We ran MACE-MPA-0 (machine-learned potential) on AgAuSn8 [C222] and found that its average volume per atom is 26.3 Å³ per atom. We ran vdW-DF-cx on InAlPCl [R3m] and found that its average volume per atom is 23.3 Å³ per atom. We ran PET-OMat-S (machine-learned potential) on IrCuAl4 [P4/mmm] and found that its average volume per atom is 17.0 Å³ per atom. When YInAlN3 [C2/m] is calculated with MS2, the average volume per atom is 12.1 Å³ per atom.